{"compound": "TaNbN2", "space_group": "P-6m2", "method": "DFT-LDA", "unit cell dimension a [Å]": 2.917, "unit cell dimension c [Å]": 5.702}